First-principles data

formula	system	theory	remark	reverse barrier height, Eb,rev, from products at infinite separation on the surface [eV]
elementary step HCOOH* → CHOH* + O* on CH3-covered Ru(0001) with 5.9 preadsorbed CH3 per nm²	1.02 nm² of surface per periodic cell	r2SCAN+rVV10//rev-vdW-DF2	the same calculation in rev-vdW-DF2 missed its lab check on clean surfaces' barriers; an adsorbed state may be short-lived	1.17